Simulation summary

Compound  Symmetry  Method  Spectral reflectance R(λ) at 450 nm [%]  Spectral reflectance R(λ) at 550 nm [%]  Spectral reflectance R(λ) at 633 nm [%]  Spectral reflectance R(λ) at 650 nm [%]
Pd₅CaSrAs₂  P4/mmm  DFT-r2SCAN  45  48  50  50
Pt₂La₃  R3̄  DFT-r2SCAN  39  56  63  64
SnIn₂Ba₂  C2/m  DFT-r2SCAN  46  44  46  46
InZn₂Zr  P4/mmm  DFT-r2SCAN  50  50  42  41
ZnCuMg₂  P4/mmm  DFT-r2SCAN  84  87  87  87
ZrRu2RhB  P4/mmm  DFT-r2SCAN  56  48  47  46
Ga₂Ni₅Si  I4/mmm  DFT-r2SCAN  48  57  62  63
ErCu4Al8  I4/mmm  DFT-r2SCAN  67  65  64  63
Co₆LaSi₆  P6/mmm  DFT-r2SCAN  44  42  38  40
BaSi6  Im-3m  DFT-r2SCAN  44  34  26  24
Zn₁₂CoMg  C2/m  DFT-r2SCAN  72  68  67  66
GaZn₃O₄  I4̄2m  DFT-r2SCAN  1  4  66  72
Ir₃RuY₂P₄  P4̄m2  DFT-r2SCAN  43  41  44  45
Pd₄Mg₄La₃  Immm  DFT-r2SCAN  48  53  59  61
Ba2Ir2Ga2B  C2/m  DFT-r2SCAN  40  40  41  40
Al₄PdSr  Pmma  DFT-r2SCAN  62  59  60  61
Ga₄Sr₅  C2/m  DFT-r2SCAN  46  49  53  53
Sr4Cu2Au5  P2/m  DFT-r2SCAN  46  49  49  49
AlCaGe  P6₃/mmc  DFT-r2SCAN  50  48  51  52
K5(CN2)3  Im-3m  DFT-r2SCAN  7  6  5  5
Dy3Cu4Sn4  Immm  DFT-r2SCAN  49  48  47  49
ZrInTe₂  P3̄m1  r²SCAN+rVV10  33  31  42  43
SnGaRh₄Mg₂  P4/mmm  DFT-r2SCAN  47  52  52  52
Ta₂TiB₂  P4/mbm  DFT-r2SCAN  49  52  51  50
Al₂Ag₃Y  Cmcm  DFT-r2SCAN  53  56  57  58
NiYBC  P4/nmm  DFT-r2SCAN  46  48  49  50
HgCa₂  Pnma  DFT-r2SCAN  68  67  67  67
Ru₂Y₃Ca  P4/mmm  DFT-r2SCAN  41  47  53  55
SnCu₂GeAs₄  I4̄  DFT-r2SCAN  33  30  30  31
TaTiC  P3m1  DFT-r2SCAN  45  48  48  48
CaLaRh2N2  P-4m2  DFT-r2SCAN  51  52  53  54
Zr₅Sb₃O  P6₃/mcm  DFT-r2SCAN  44  48  58  59